r²SCAN-D4//ωB97X-D3(BJ) gives the gas-phase ion-pair formation e⁻ + Ta(iPr)F4 → Ta(iPr)F3⁺ (rearranged) + F⁻ + e⁻ (remark: not checked against measurements) a thermochemical threshold energy at 0 K of 9.44 eV.

ωB97M-V//ωB97X-D3(BJ) predicts that the gas-phase DEA channel GaH2(PH3) + e⁻ → GaH2⁻ + PH3 (remark: not checked against measurements) has a thermochemical threshold energy at 0 K of -0.79 eV.

ωB97M-V//ωB97X-D3(BJ) predicts that the gas-phase DEA channel Fe(C4H6)(CO) + e⁻ → Fe(C4H6)⁻ + CO (ligand: butadiene) (remark: not checked against measurements; spin-contaminated; a ground state's spin is unsure) has a thermochemical threshold energy at 0 K of 0.88 eV.

ωB97M-V//ωB97X-D3(BJ) gives the gas-phase ion-pair formation e⁻ + ZnEtPh → ZnEt⁺ + Ph⁻ + e⁻ (remark: not checked against measurements) a thermochemical threshold energy at 0 K of 9.35 eV.

B2GP-PLYP-D3(BJ)//ωB97X-D3(BJ) predicts that the gas-phase dissociative electron attachment e⁻ + SiMe2(NMe2) → SiMe2 + NMe2⁻ (remark: not checked against measurements) has a thermochemical threshold energy at 0 K of 2.50 eV.

ωB97M-V//ωB97X-D3(BJ) gives the gas-phase dissociative ionization e⁻ + SnCl3(NHtBu) → SnCl2(NHtBu) + Cl⁺ + 2 e⁻ (remark: not checked against measurements) a thermochemical threshold energy at 0 K of 16.60 eV.

ωB97M-V//ωB97X-D3(BJ) gives WSF3⁻ formation by electron attachment to gas-phase WSF4 with loss of a neutral fluorine atom (remark: not checked against measurements) a thermochemical threshold energy at 0 K of 2.93 eV.

PBE0-D3(BJ)//ωB97X-D3(BJ) predicts that the gas-phase dissociative ionization e⁻ + GeH3(OSiMe3) → GeH2(OSiMe3) + H⁺ + 2 e⁻ (remark: not checked against measurements) has a thermochemical threshold energy at 0 K of 17.02 eV.

B2GP-PLYP-D3(BJ)//ωB97X-D3(BJ) predicts that the F⁻ + RhOF⁺ ion-pair channel of gas-phase RhOF2 under electron impact (remark: not checked against measurements; spin-contaminated) has a thermochemical threshold energy at 0 K of 10.50 eV.

B2GP-PLYP-D3(BJ)//ωB97X-D3(BJ) gives the gas-phase dissociative ionization e⁻ + RhCp(CO)(NMe3) → RhCp(NMe3) + CO⁺ + 2 e⁻ (remark: not checked against measurements) a thermochemical threshold energy at 0 K of 16.64 eV.

B2GP-PLYP-D3(BJ)//ωB97X-D3(BJ) gives the gas-phase dissociative electron attachment e⁻ + Ir(MeCp)(C2H4)2 → Ir(C2H4)2⁻ + MeCp (remark: not checked against measurements) a thermochemical threshold energy at 0 K of 3.11 eV.

ωB97M-V//ωB97X-D3(BJ) gives the gas-phase dissociative electron attachment e⁻ + BCl3(thf) → BCl2(thf)⁻ (rearranged) + Cl (thf: tetrahydrofuran) (remark: not checked against measurements) a thermochemical threshold energy at 0 K of 3.78 eV.